Q: What does PBEsol on HSE06 geometries give for the P_C–Ti_Si complex in 4H-silicon carbide (space group #186) (4H polytype, charge 0, spin 1/2, on the quasi-cubic site of C and the quasi-cubic site of Si, about Cs symmetry, nucleus: C with 4 Si at 1.87 to 1.89 Å, 4.04 Å from the atom with the most spin, mean of 2 alike) (remark: not fully relaxed)?
A: The isotropic ¹³C hyperfine coupling a is 26.8 MHz, the axial ¹³C hyperfine coupling b (A∥ = a + 2b) is 1.01 MHz and the net spin on the atom (in its Voronoi cell) is 0.013 electrons.

Task: estimate the HSE06 result for Cr on C's site in C (space group Fd-3m) (charge 0, spin 1, about Td symmetry, nucleus: C with 4 C at 1.54 Å, 3.56 Å from the atom with the most spin, mean of 6 alike).
Answer: isotropic ¹³C hyperfine coupling a 0.17 MHz, axial ¹³C hyperfine coupling b (A∥ = a + 2b) 0.48 MHz and net spin on the atom (in its Voronoi cell) 0.000 electrons